Hf5Co in Cmcm by DFT (r2SCAN) → compression modulus 123 GPa
IrNiZr in Imma by DFT (r2SCAN) → compression modulus 224 GPa
NbSbO5 in C2/c by DFT (r2SCAN) → compression modulus 203 GPa
MgCdZn2Se4 in I-42m by DFT (r2SCAN) → compression modulus 57 GPa
kappa-phase Mo₄O₃Zr₉ by DFT (r2SCAN) → compression modulus 165 GPa
Li₄O₈Sn₃ in R3̄m by DFT (r2SCAN) → compression modulus 94 GPa
Ge₂Pr₃Si₂ in Immm by DFT (r2SCAN) → compression modulus 81 GPa
Ga₂N₃Zr₅ in R3̄m by DFT (r2SCAN) → compression modulus 170 GPa
Be₂Te₃Zn in Imm2 by DFT (r2SCAN) → compression modulus 56 GPa
Mn₂NZn in Cmcm by DFT (r2SCAN) → compression modulus 104 GPa
F₆RbSb in R3̄ by DFT (r2SCAN) → compression modulus 18 GPa
Li₂O₃Si in Cmc2₁ by DFT (r2SCAN) → compression modulus 82 GPa
F₈Li₂Mn₃ in R3̄m by r2SCAN+U → compression modulus 54 GPa
Sc2V3O8 in C2/m by DFT (r2SCAN) → compression modulus 189 GPa
Mg₄SeTe₃ in Pmn2₁ by DFT (r2SCAN) → compression modulus 40 GPa
tetragonal spinel Mn₂O₄Ti by r2SCAN+U → compression modulus 156 GPa
Al₂CuMn in I4/mmm by DFT (r2SCAN) → compression modulus 109 GPa
MgOY₂ in R3̄m by DFT-PBEsol → compression modulus 66 GPa
CN₂O₂Ti₅ in C2/m by DFT (r2SCAN) → compression modulus 256 GPa
B20 SiTc by DFT (r2SCAN) → compression modulus 242 GPa
ScZr5N6 in C2/m by DFT (r2SCAN) → compression modulus 256 GPa
KZn(CO3)F in P-6c2 by r2SCAN+rVV10 → compression modulus 66 GPa
FeSiB in C2/m by DFT (r2SCAN) → compression modulus 213 GPa
trigonal GeSb₂Te₄ by r2SCAN+rVV10 → compression modulus 34 GPa
Ba5Ru2O10 in P63/mmc by DFT (r2SCAN) → compression modulus 89 GPa
CuSiY in P6₃/mmc by DFT (r2SCAN) → compression modulus 101 GPa
AuCaSb in P6₃/mmc by r2SCAN+rVV10 → compression modulus 62 GPa
Li₈Mn₅O₁₀ in P1 by r2SCAN+U → compression modulus 93 GPa
InRuO4 in P21/c by DFT (r2SCAN) → compression modulus 200 GPa
monoclinic Cu2SiS3 in Cc by DFT (r2SCAN) → compression modulus 89 GPa
C₂H₆S₂ in P2₁/c by r2SCAN+D4 → compression modulus 8 GPa
Bi5Fe2O12 in C2/m by r2SCAN+U → compression modulus 132 GPa